Computed values

Q: What does HSE give for Zr-site Pt (PtZr) in HfZrO4 (hafnium zirconium oxide) (P2_1) (ordered alloy) (remark: a charge may not be stable)?
A: The emission bandwidth at 300 K for hole capture by a center of charge -1 is 0.77 eV.

Task: estimate the harmonic transition-state theory on rev-vdW-DF2 result for the surface reaction C2H2(a) → 2 CH(a) on Si-terminated Mo3Si (110) precovered with 11.8 N per square nanometre (supercell area of 1.35 nm²) (remark: this method missed its lab check on clean surfaces' barriers; the layer has a lower arrangement that the search missed; the surface itself rearranges; the layer rearranges into a lower form than its reference; may include a further rebuilding of the surface; any barrier to entering the layer is left out).
Answer: log10 of the reactive sticking probability at 300 °C, assuming no blocking by the layer 0.0

Task: estimate the HSEsol result for Hf on Al's site next to Mg on Al's site in θ-Al2O3 (C2/m) (in its lowest form at each charge) (remark: not checked against measurements).
Answer: trace of the relaxation volume tensor for q = +1, EF at the VBM 16.4 Å³ and V_rel (q = +1, EF = CBM) 23.6 Å³

Task: estimate the HSE result for boron ad-atom on a single freestanding sheet of 2H-phase MoSe2 (remark: the same atoms are lower as another defect; such sites, shapes and spins missed their lab check).
Answer: height of the B atom above the outermost atomic plane (q = +1) 0.35 Å, Bader charge of B for the defect in charge state +1 0.56 e, total magnetic moment (spin only) in charge state 0 1 μ_B, nearest-neighbor B–Se distance in charge state 0 1.96 Å, height of the B atom above the outermost atomic plane (q = 0) 0.12 Å and Bader charge of B for the defect in charge state 0 0.59 e

Q: What does r2SCAN with HSE06 band edges give for Se-site As (AsSe) in MgZn3Se4 (magnesium zinc selenide) (P-43m) (ordered alloy) (remark: this method missed its lab check on levels)?
A: The ZPL (e⁻ capture at q = 0) is 1.67 eV, the relaxation energy for electron capture in charge state 0 is 0.38 eV, the mean phonon energy ħω for electron capture at q = 0 is 28 meV, the HR factor S, lower limit (e⁻ capture, charge state 0) is 13.6, the classical activation energy for non-radiative electron capture by a centre of charge 0 is 1.09 eV and the PL FWHM (300 K, electron capture, initial charge 0) is 0.35 eV.

Q: What does PBE0-D3(BJ)/SMD//B3LYP-D4 give for the aqueous cleavage of the Ti-O bond of Ti(OH)3-OTi(OH)3 (a cluster model of TiO2) by OH⁻ (1 further explicit water, etchant at 1 mol/L, hydrolysis) (remark: this method missed its lab check; includes the metal's uptake of water; the metal may hold too few waters; with so few waters the separated reactants lie too high, so the etchant seems too reactive; forms with a further bridge, which can be much lower, were left out)?
A: The G_rel of the reactant complex (RC) at 25 °C, with the infinitely separated reactants set to zero is -66.5 kJ mol⁻¹, the Gibbs free energy of activation for Ti–O bond cleavage at 25 °C relative to the separated reactants is -33.3 kJ mol⁻¹ and the G_rel of the product complex (25 °C, reference: infinitely separated reactants) is -45.8 kJ mol⁻¹.

Q: What does r²SCAN give for the (110) surface plane of Nb-Al compound NbAl3 (I4/mmm) (D022 slab, 16.3 Å, relaxed 1×1 in-plane cell, cleavage plane between layers 1.35 Å apart, one Al-only face and one Nb/Al face, Nb at depth 0.17 Å below the outermost atom of the Nb/Al face) (remark: r2SCAN probably overstates the clean faces' magnetism)?
A: The outward displacement from the ideal bulk position is -0.12 Å, the lateral atomic relaxation from the bulk-truncated position is 0.00 Å, the q_Bader is -0.86 e and the d_min(Nb-Al) is 2.605 Å.

Q: What does LAK on r2SCAN geometries give for an O atom (bonded to 2 In and 2 Zn; 3.18 Å from the defect) at an O vacancy (charge +2; the missing O was bonded to 1 In and 3 Zn; nearest metals Zn at 2.4 Å, Zn at 2.5 Å, Zn at 2.7 Å, Zn at 3.1 Å and In at 3.1 Å) in non-crystalline In-Zn oxide of metal composition In:Zn = 1:5 (remark: such values missed their lab check; a learned potential made the glass; includes a lasting rearrangement of the glass)?
A: The ¹⁷O C_Q is 2.10 MHz.

Task: estimate the ωB97X-D3(BJ) result for the oxidative addition reaction RhCl(CO) + HF → RhHClF(CO) in the gas phase.
Answer: Rh Hirshfeld charge (first reactant) 0.40 e, separation between the F and H atoms of the second reactant's reacting bond 0.93 Å, F–H Mayer bond order in the second reactant (reacting bond) 0.97 and Hirshfeld charge on F in the second reactant -0.22 e

Task: estimate the BEEF-vdW on rev-vdW-DF2 geometries result for an ordered monolayer of the aminosilane C8H21NSi (O-H* + R-SiMe2(NMe2) → O-SiMe2R* + HNMe2, R = butyl) on hydroxylated rutile SnO2(110), with 4.7 terminal OH and 4.7 bridging OH per nm² (2.33 × 10¹⁴ molecules/cm², 1 per cell) (remark: not checked against measurements; sensitive to the slab's thickness).
Answer: energy change per molecule on reaction of the gas with the uncoated surface (negative if energy is released) -0.85 eV

Task: estimate the GGA-PBEsol result for a single Na adatom on W(110) (remark: the same calculation in r2SCAN+rVV10 missed its lab check on metal adatoms).
Answer: energy of adsorption from the free atom (negative for stable adsorption) -2.294 eV

Q: What does HSE06 ΔSCF on r2SCAN+rVV10 geometries give for a C atom (in C2H5Zn; bonded to 2 H, C and Zn) of the adsorbed product of the step ZnEt2 → ZnEt* + Et* on bare rutile TiO2(110) (coverage 0.87 per nm²) (remark: its lab check passed, but had no case like this; the product may have lower forms)?
A: The C 1s core-level binding energy (CLBE, from the surface's pre-adsorption vacuum level, aligned to one measured peak) is 289.43 eV.